Simulation summary

Calculations on SnGeS₂Se₂ (C2/m) with r²SCAN+D3(BJ) yield a mean electron effective mass of 0.45 electron masses. Calculations on an isolated sheet of titanium sulfide TiS₂ (P-3m1) (2L) with optB86b-vdW yield a work function of 5.95 eV. With GGA-PBEsol, we obtain for a Se-on-N substitution in a sheet of BN (site fraction 1/16) (remark: doubtful) an ionization potential of 3.15 eV. Calculations on an isolated sheet of PbSO₃ with r²SCAN (remark: doubtful) yield a hole mass (harmonic mean over directions) of 5.351 m_e.